Calculated properties

Q: What does RPBE give for AsInPd5(112) surface (space group P4/mmm, no. 123)?
A: The energy of oxygen adsorption with the revised Perdew–Burke–Ernzerhof (RPBE) functional is 1.496 eV, the ΔE_ads(OOH) at the RPBE level is 3.78 eV and the DFT-RPBE adsorption energy of atomic oxygen minus that of OOH is -2.28 eV.

Task: estimate the RPBE result for Cu6S4Tl(001) surface (space group I4/mmm, no. 139) (remark: relaxed again to a volume 8% larger than its try's).
Answer: energy of oxygen adsorption with the revised Perdew–Burke–Ernzerhof (RPBE) functional 2.06 eV

Task: estimate the RPBE result for Mn3Pt(0001) surface (space group P6_3/mmc, no. 194).
Answer: energy of oxygen adsorption with the revised Perdew–Burke–Ernzerhof (RPBE) functional -1.08 eV, energy of nitrogen adsorption with the revised Perdew–Burke–Ernzerhof (RPBE) functional -0.73 eV and RPBE adsorption energy of N relative to that of O 0.353 eV

Q: What does RPBE give for LaZn11(210) surface (space group I4_1/amd, no. 141) (remark: relaxed again to a volume 8% larger than its try's)?
A: The energy of oxygen adsorption with the revised Perdew–Burke–Ernzerhof (RPBE) functional is -0.78 eV, the ΔE_ads(CO) at the RPBE level is -0.57 eV and the DFT-RPBE adsorption energy of atomic oxygen minus that of CO is -0.21 eV.

Task: estimate the RPBE result for CuZn5Zr(001) surface (space group P4/mmm, no. 123).
Answer: energy of oxygen adsorption with the revised Perdew–Burke–Ernzerhof (RPBE) functional 0.29 eV, ΔE_ads(CO) at the RPBE level -0.99 eV and DFT-RPBE adsorption energy of atomic oxygen minus that of CO 1.28 eV

Q: What does RPBE give for PdTe5(001) surface (space group P2/m, no. 10)?
A: The energy of oxygen adsorption with the revised Perdew–Burke–Ernzerhof (RPBE) functional is 1.833 eV, the ΔE_ads(OOH) at the RPBE level is 4.33 eV and the DFT-RPBE adsorption energy of atomic oxygen minus that of OOH is -2.50 eV.

Q: What does RPBE give for BiPdS(100) surface (space group P2_13, no. 198)?
A: The energy of oxygen adsorption with the revised Perdew–Burke–Ernzerhof (RPBE) functional is 1.83 eV, the ΔE_ads(OOH) at the RPBE level is 3.96 eV and the DFT-RPBE adsorption energy of atomic oxygen minus that of OOH is -2.13 eV.

Q: What does RPBE give for the (100) surface of CuSbTe (space group C2/m)?
A: The energy of oxygen adsorption with the revised Perdew–Burke–Ernzerhof (RPBE) functional is 1.44 eV.

Task: estimate the RPBE result for C4Nb4Sc (space group I4/m, no. 87) (remark: −2.76 eV on another face).
Answer: energy of oxygen adsorption with the revised Perdew–Burke–Ernzerhof (RPBE) functional -1.858 eV

Q: What does RPBE give for the (02-21) surface of LaMg2Ni9 (space group R-3m)?
A: The energy of oxygen adsorption with the revised Perdew–Burke–Ernzerhof (RPBE) functional is -1.30 eV, the ΔE_ads(OH) at the RPBE level is -1.40 eV and the DFT-RPBE adsorption energy of atomic oxygen minus that of OH is 0.11 eV.

Task: estimate the RPBE result for D019 Fe3Ga(10-10) surface.
Answer: energy of oxygen adsorption with the revised Perdew–Burke–Ernzerhof (RPBE) functional -0.10 eV, energy of carbon adsorption with the revised Perdew–Burke–Ernzerhof (RPBE) functional 1.65 eV and RPBE adsorption energy of C relative to that of O 1.749 eV

Q: What does RPBE give for the (010) surface of Nd4Ni7In8 (space group Cmmm)?
A: The energy of oxygen adsorption with the revised Perdew–Burke–Ernzerhof (RPBE) functional is -1.01 eV, the energy of carbon adsorption with the revised Perdew–Burke–Ernzerhof (RPBE) functional is 3.03 eV and the RPBE adsorption energy of C relative to that of O is 4.04 eV.

Task: estimate the RPBE result for AlFe14V(001) surface (space group Cmmm, no. 65).
Answer: energy of oxygen adsorption with the revised Perdew–Burke–Ernzerhof (RPBE) functional -0.982 eV

Q: What does RPBE give for AlCo3Mn2(010) surface (space group Cmmm, no. 65)?
A: The energy of oxygen adsorption with the revised Perdew–Burke–Ernzerhof (RPBE) functional is -0.91 eV, the energy of nitrogen adsorption with the revised Perdew–Burke–Ernzerhof (RPBE) functional is -1.15 eV and the RPBE adsorption energy of N relative to that of O is -0.231 eV.

Task: estimate the RPBE result for the (301) surface of Ni8Al (space group I4/mmm).
Answer: energy of oxygen adsorption with the revised Perdew–Burke–Ernzerhof (RPBE) functional 0.049 eV

Task: estimate the RPBE result for AlCo4Mn3(114) surface (space group I4/mmm, no. 139).
Answer: energy of oxygen adsorption with the revised Perdew–Burke–Ernzerhof (RPBE) functional -0.914 eV

Task: estimate the RPBE result for Ga3Ge (space group Fm-3m, no. 225) (remark: +0.07 eV on another face).
Answer: energy of oxygen adsorption with the revised Perdew–Burke–Ernzerhof (RPBE) functional 0.38 eV and DFT-RPBE adsorption energy of atomic oxygen minus that of CO 0.39 eV

Task: estimate the RPBE result for ordered Fe3Sn0.5Si0.5(001) surface (space group P4/mmm, no. 123) (slab: large) (remark: relaxed again to a c axis 8% shorter than its try's).
Answer: energy of oxygen adsorption with the revised Perdew–Burke–Ernzerhof (RPBE) functional -0.602 eV

Task: estimate the RPBE result for the (110) surface of LiCuIn4 (space group I422) (remark: relaxed again to a volume 9% larger than its try's).
Answer: energy of oxygen adsorption with the revised Perdew–Burke–Ernzerhof (RPBE) functional 0.26 eV, ΔE_ads(CO) at the RPBE level -0.24 eV and DFT-RPBE adsorption energy of atomic oxygen minus that of CO 0.50 eV

Q: What does RPBE give for La3N6Nb2(103) surface (space group I4/mmm, no. 139)?
A: The energy of oxygen adsorption with the revised Perdew–Burke–Ernzerhof (RPBE) functional is -2.311 eV.

Task: estimate the RPBE result for CoFe5(010) surface (space group Cmmm, no. 65).
Answer: energy of oxygen adsorption with the revised Perdew–Burke–Ernzerhof (RPBE) functional -0.659 eV

Q: What does RPBE give for the (001) surface of YCu9Sn2 (space group P4/mbm)?
A: The energy of oxygen adsorption with the revised Perdew–Burke–Ernzerhof (RPBE) functional is -0.14 eV, the ΔE_ads(CO) at the RPBE level is -0.90 eV and the DFT-RPBE adsorption energy of atomic oxygen minus that of CO is 0.76 eV.

Task: estimate the RPBE result for the (001) surface of La3IrPt (space group C2/m).
Answer: energy of oxygen adsorption with the revised Perdew–Burke–Ernzerhof (RPBE) functional -2.42 eV

Q: What does RPBE give for Ir5Sc(131) surface (space group Cmmm, no. 65)?
A: The energy of oxygen adsorption with the revised Perdew–Burke–Ernzerhof (RPBE) functional is -0.17 eV, the ΔE_ads(CO) at the RPBE level is -2.05 eV and the DFT-RPBE adsorption energy of atomic oxygen minus that of CO is 1.88 eV.

Task: estimate the RPBE result for Pd6S (space group P-31c, no. 163).
Answer: energy of oxygen adsorption with the revised Perdew–Burke–Ernzerhof (RPBE) functional 1.33 eV, energy of carbon adsorption with the revised Perdew–Burke–Ernzerhof (RPBE) functional 1.60 eV and RPBE adsorption energy of C relative to that of O 0.278 eV

Q: What does RPBE give for NbW5 (space group Cmmm, no. 65) (slab: large)?
A: The energy of oxygen adsorption with the revised Perdew–Burke–Ernzerhof (RPBE) functional is -1.83 eV.

Q: What does RPBE give for GeMn2V(110) surface (space group Fm-3m, no. 225) (remark: relaxed again to a volume 12% smaller than its try's)?
A: The energy of oxygen adsorption with the revised Perdew–Burke–Ernzerhof (RPBE) functional is -1.48 eV, the energy of carbon adsorption with the revised Perdew–Burke–Ernzerhof (RPBE) functional is 1.28 eV and the RPBE adsorption energy of C relative to that of O is 2.76 eV.

Task: estimate the RPBE result for NiAs-type NiTe(10-11) surface.
Answer: energy of oxygen adsorption with the revised Perdew–Burke–Ernzerhof (RPBE) functional 1.96 eV, ΔE_ads(CO) at the RPBE level -0.49 eV and DFT-RPBE adsorption energy of atomic oxygen minus that of CO 2.45 eV

Q: What does RPBE give for Al2CuRh(110) surface (space group Fm-3m, no. 225) (slab: large)?
A: The energy of oxygen adsorption with the revised Perdew–Burke–Ernzerhof (RPBE) functional is -0.694 eV.

Task: estimate the RPBE result for SiTeY2(10-14) surface (space group R-3m, no. 166).
Answer: energy of oxygen adsorption with the revised Perdew–Burke–Ernzerhof (RPBE) functional -1.25 eV, energy of sulfur adsorption with the revised Perdew–Burke–Ernzerhof (RPBE) functional -1.72 eV and RPBE adsorption energy of O relative to that of S 0.471 eV

Q: What does RPBE give for CrW8(110) surface (space group I4/mmm, no. 139)?
A: The energy of oxygen adsorption with the revised Perdew–Burke–Ernzerhof (RPBE) functional is -1.80 eV, the energy of carbon adsorption with the revised Perdew–Burke–Ernzerhof (RPBE) functional is 0.14 eV and the RPBE adsorption energy of C relative to that of O is 1.94 eV.

Task: estimate the RPBE result for Ga3RuZr2(10-10) surface (space group P6_3/mmc, no. 194).
Answer: energy of oxygen adsorption with the revised Perdew–Burke–Ernzerhof (RPBE) functional -2.608 eV